Crystal & Space group & System & Functional & Remark & Result \\
\hline
otherwise clean AlN(10-10) & - & reaction SiH4(g) + NH2* → NH(SiH3)* + H2(g) (exchange with a surface group; the two bonds swap partners) at a surface Al atom, a neighbouring N bears H, 1.23 nm² cell & RPBE//r²SCAN+rVV10 & not checked against measurements; other bonds change too & activation barrier relative to the adsorbed state 1.67 eV; TS energy vs. separated reactants 1.61 eV; ΔE‡_rev (adsorbed products) 2.05 eV \\
β-Si3N4(0001) with 6.0 NH2 and 6.0 NH per nm² & - & reaction N-H* + SiH3(NEt2) → N-SiH3* + HNEt2 (first ligand exchange), 1.50 nm² cell & transition-state theory on r²SCAN+rVV10 & this method missed its lab check on barriers & log10 surface reaction rate constant (s⁻¹, from the adsorbed state, 100 °C) -3.6; log10 surface reaction rate constant (s⁻¹, from the adsorbed state, 200 °C) -0.4; log10 surface reaction rate constant (s⁻¹, from the adsorbed state, 300 °C) 1.7; log10 surface reaction rate constant (s⁻¹, from the adsorbed state, 400 °C) 3.2 \\
amorphous GeS2 & - & reaction S-S + NH3 → S-NH2 + H-S of one molecule with one S-S bond, at one 2.06 Å bond picked as typical, with the attacked S bonded to 2 S, and the leaving S to 1 S and 1 Ge at an angle of 96° to the bond & r²SCAN+rVV10 & not checked against measurements; a learned potential made the glass & pre-reactive complex energy relative to the separated reactants (free molecule and empty glass) -0.46 eV \\
amorphous Al2O3 on amorphous InGaZnO4 & - & O atom (bonded to 3 Ga at 1.87 to 1.95 Å; 3.5 Å from the defect's centre; 3.9 Å into the amorphous InGaZnO4 from the interface) at N on O's site with added H (charge 0; 0.7 Å into the amorphous InGaZnO4 from the interface) in a stack & r²SCAN ΔSCF on HSE06 geometries & atoms' shifts narrowly missed their lab check; one small model of the interface; includes a wider rearrangement of the stack & O 1s CLS vs. the same atom with the defect absent -0.02 eV \\
bare TiN(100) & - & N atom (in C12H29N3Ta; bonded to 2 C and Ta, and to Ti of the surface) of the adsorbed product of the step Ta(NtBu)(NEt2)3 → Ta(NtBu)(NEt2)2* + NEt2*, coverage 0.86 per nm² & RPBE ΔSCF on r²SCAN+rVV10 geometries & not checked against measurements; the product may have lower forms; the hole is probably overscreened in this small cell & core-level N 1s binding-energy shift (relative to N bonded to 2 C and Ta in gaseous Ta(NtBu)(NEt2)3, after adding the adsorbate-free surface's work function) -0.97 eV \\
HfO₂ on (001)-oriented Si & - & O atom (bonded to 2 Si at 1.66 to 1.67 Å with an angle of 142°; 1.7 Å from the defect's centre; 0.1 Å into the amorphous HfO2 from the interface) at a Si dangling bond (backed by two Si and one O) (charge 0; spin moment 1 μB; 0.5 Å into the Si from the interface) in a stack & HSE06 & one small model of the interface & ground-state intrinsic atomic orbital (IAO) charge on the oxygen atom -0.88 e \\
interstitial O near the interface of SiO2 on Si0.75Ge0.25(110) strained to Si & - & 9.2 Å into the Si0.75Ge0.25 from interface 2, bonded to 2 Si at charge 0 & HSE06 & one site in one model & total spin magnetization in charge state 0 0.00 μ_B; nearest-neighbour distance of the O atom (O–Si), q = 0 1.617 angstrom; partial charge of the oxygen atom from intrinsic atomic orbitals, charge state 0 -0.92 e \\
dissociation of adsorbed IrF₅ into adsorbed IrF₄ and F on Ir(100) & - & - & optB88-vdW//rev-vdW-DF2 & the same calculation in rev-vdW-DF2 missed its lab check & barrier height from the adsorbed reactant to the transition state 0.36 eV \\
H_i defect in amorphous In-Ta oxide, cation ratio In:Ta = 5:1 & - & mean over sites & DD-PBE0 & a learned potential made the glass; leaves out levels buried in the valence band, so may be too shallow & filled Kohn-Sham defect level of H relative to the conduction band minimum (CBM) in the -1 charge state -2.92 eV \\
Ce-substituted Pca2₁ Hf₀.₅Zr₀.₅O₂, 6.25% of cation sites & - & clamped to the polar phase's (001) plane at +3% biaxial strain, in its own lowest orientation, one quasi-random Hf15Zr15Ce2O64 cell & r²SCAN+rVV10 & - & effective coordination number of Ce 6.6; mean interatomic distance from Ce to its bonded neighbors 2.281 angstrom; effective coordination number of Hf 6.5; mean interatomic distance from Hf to its bonded neighbors 2.141 angstrom; effective coordination number of Zr 6.5; mean interatomic distance from Zr to its bonded neighbors 2.155 angstrom \\
hydroxylated α-Al2O3(0001), with 15.3 bridging OH per nm² & - & C atom (in CH3In; bonded to 3 H and In) of the adsorbed product of the step O-H* + O-InMe2* → (O)2InMe* + CH4 (earlier: InMe3 binds at O-H and loses Me as CH4), coverage 0.73 per nm² & PBEsol ΔSCF on r²SCAN+rVV10 geometries & its lab check passed, but had no case like this; the product may have lower forms & C 1s binding energy (referenced to the vacuum level of the adsorbate-free surface, calibrated to one measured line) 288.64 eV \\
MoN & Pnma & Sn migration by the vacancy mechanism, on Mo's site, paired with a vacancy of Mo, axes b < c < a, rich limits set by the pure elements or spontaneous vacancies, ignoring other compounds & PBEsol on r²SCAN geometries & the same calculation in r2SCAN missed its lab check; the perfect host can distort, which makes this less sure; a structure wasn't relaxed in its final electronic state; diffusion in real samples may be far faster & Ea for diffusion, equilibrium cv, Mo-rich 3.28 eV; Ea for diffusion, equilibrium cv, N-rich 2.21 eV \\
clean m-ZrO₂(1̄11) & - & surface Zr atom (bonded to 6 O, and to O of the adsorbate; 1.3 Å below the adsorbate-free surface's top heavy atom) beside intact adsorbed H2O, coverage 0.75 per nm² & PBEsol ΔSCF on r²SCAN+rVV10 geometries & its lab check passed, but had no case like this; its calibration, in a metal, may not carry over; at best metastable, as a reacted form is lower; less sure for a transition metal in a compound & Zr 3d5/2 binding energy (referenced to the vacuum level of the adsorbate-free surface, calibrated to one measured line) 186.49 eV \\
the reaction CH* → C* + H* on Rh(211) precovered with 5.6 C per nm² & - & 1.07 nm² cell & rev-vdW-DF2 & not checked against measurements; the layer rearranges into a lower form than its reference; the layer has a lower arrangement that the search missed & ΔE of reaction with adsorbates at infinite separation 0.37 eV \\
reactant complex of the gas-phase ligand exchange NiCp(NO) + Al(CH3)3 → Ni(CH3)(NO) + Al(CH3)2Cp & - & singlet & ωB97X-D3(BJ) & spin-contaminated & r_Ni–C (bond cleaved in the reaction) 2.13 angstrom; Mayer bond order of the Ni–C bond broken in the reaction 1.84; r_Al–C (bond cleaved in the reaction) 1.96 angstrom; Mayer bond order of the Al–C bond broken in the reaction 1.07; distance between the Ni and C atoms that become bonded in the reaction 3.54 angstrom; Ni–C Mayer BO (bond made in the reaction) 0.00 \\
zinc blende GaN co-doped with 4.17% Li and 8.33% Ti on the cation sites & - & stress-free, one quasi-random Ga42Ti4Li2N48 cell & r²SCAN+rVV10 & - & mean Bader net atomic charge on gallium 1.65 e; mean Bader net atomic charge on lithium 0.87 e; mean Bader net atomic charge on titanium 2.03 e; mean Bader net atomic charge on nitrogen -1.65 e \\